DFT results

1. triclinic Ga2In5As7 (P1), neutral vacancy on the gallium sublattice (VGa) (site 2 of 2), 28-atom cell, from the pure elements: r2SCAN defect formation enthalpy ΔH_f 3.68 eV